We ran a learned potential, on a structure that the potential relaxed and DFT didn't on LiB2PN4 [I-4] and found that its equilibrium volume V0 from ML force field relaxation only (no DFT relaxation) is 7.03 Å^3/atom, its MLIP formation energy (MLIP-relaxed structure, no DFT relaxation) is -0.861 eV/atom and its machine-learned force field energy above the hull of competing phases (MLFF-optimised geometry, not optimised by DFT) is 262 meV atom⁻¹. When the cesium vanadium selenide Cs2VSe2 [Ibam] is calculated with a learned potential, on a structure that the potential relaxed and DFT didn't, the equilibrium volume V0 from ML force field relaxation only (no DFT relaxation) is 35.19 Å^3/atom, the MLIP formation energy (MLIP-relaxed structure, no DFT relaxation) is -1.054 eV/atom and the machine-learned force field energy above the hull of competing phases (MLFF-optimised geometry, not optimised by DFT) is 66 meV atom⁻¹. We ran a learned potential, on a structure that the potential relaxed and DFT didn't on CuSiS2 [C2/m] and found that its equilibrium volume V0 from ML force field relaxation only (no DFT relaxation) is 19.13 Å^3/atom, its MLIP formation energy (MLIP-relaxed structure, no DFT relaxation) is -0.499 eV/atom and its machine-learned force field energy above the hull of competing phases (MLFF-optimised geometry, not optimised by DFT) is 104 meV atom⁻¹. We ran a learned potential, on a structure that the potential relaxed and DFT didn't on Y3CNCl2 [P2/m] and found that its equilibrium volume V0 from ML force field relaxation only (no DFT relaxation) is 19.38 Å^3/atom, its MLIP formation energy (MLIP-relaxed structure, no DFT relaxation) is -1.830 eV/atom and its machine-learned force field energy above the hull of competing phases (MLFF-optimised geometry, not optimised by DFT) is 39 meV atom⁻¹.